First-principles data

formula; symmetry; system; method; remark; result
sodium platinum hydride (Na2PtH6); Fm-3m, cubic; interstitial hydrogen (H_i); HSE06; -; "(+1/0) CTL above the VBM 3.26 eV; (+1/0) CTL below the CBM 1.34 eV; (0/-1) CTL above the VBM 3.83 eV; (0/-1) CTL below the CBM 0.77 eV"
bismuth indium sulfide (Bi2In4S9); P-3c1, trigonal; sulfur antisite on the bismuth site (SBi); DD-RSH-CAM; further charges may be stable; "(+1/-1) CTL above the VBM 0.85 eV; (+1/-1) CTL below the CBM 1.19 eV; (-1/-3) CTL above the VBM 1.48 eV; (-1/-3) CTL below the CBM 0.56 eV"
ordered CuGaSe0.5S1.5; C2, monoclinic; silicon atom occupying a gallium lattice site (SiGa), under the most favorable growth conditions for the defect; r²SCAN with HSE06 band edges; -; "formation energy at the VBM for charge state +1 -0.31 eV; formation energy at the VBM for charge state 0 1.60 eV; formation energy at the VBM for charge state -1 3.62 eV"
magnesium boride (MgB7); Imma, orthorhombic; boron vacancy (VB), 8h position, fractional coordinates 0, 0.08, 0.18, optimal growth conditions for forming this defect; r²SCAN with HSE06 band edges; -; formation energy for EF in the middle of the band gap 3.40 eV
SrAlSiH(10-10) surface; P3m1, trigonal; AlH termination above Si, from the bulk band edges; HSE06; -; E_vac − E_VBM 5.75 eV
C12H22CaO14; C2; (001) surface, ending in H over O; r²SCAN+rVV10; -; calculated energy gap at the surface 5.30 eV
ZrO2; -; Sn migration by the vacancy mechanism, monoclinic, on Zr's site, paired with a vacancy of Zr, charge -4; RPA+ on r²SCAN's orbitals; this method missed its lab check; migration energy barrier in the [0 0 1] direction 2.34 eV
thallium gadolinium telluride (TlGdTe2); R-3m, rhombohedral; (0001) surface, a half layer of Tl termination above Te, from the bulk band edges; r²SCAN+rVV10; -; EA 2.70 eV
4H-SiC; -; interstitial silicon (Si_i); r²SCAN with HSE06 band edges; further charges may be stable; "ZPL position for electron capture by a center of charge +4 1.66 eV; dFC (electron capture, initial charge state +4) 0.41 eV; PL peak position for radiative electron capture by the +4 charge state 1.25 eV; FWHM at 300 K of the luminescence from electron capture by a centre of charge +4 0.36 eV"
Sb2S3(21-1) surface; P21/m, monoclinic; Sb2S3 termination above Sb2S3, from the bulk band edges; HSE06; -; E_vac − E_VBM 5.36 eV
3R beta-CuSCN; R3m; As on S's site, in equilibrium with the phases into which the crystal would decompose; r²SCAN with HSE06 band edges; -; "formation energy at the VBM for charge state 0 1.33 eV; formation energy at the VBM for charge state -1 2.58 eV"
scandium gallium oxide (Sc3Ga5O12); Ia-3d, cubic; gallium vacancy (VGa), 24d: 0.38, 0, 0.25; r²SCAN with HSE06 band edges; -; "(+3/+2) CTL above the VBM 0.97 eV; (+3/+2) CTL below the CBM 4.47 eV; (+2/+1) CTL above the VBM 1.59 eV; (+2/+1) CTL below the CBM 3.85 eV; (+1/-3) CTL above the VBM 2.11 eV; (+1/-3) CTL below the CBM 3.34 eV"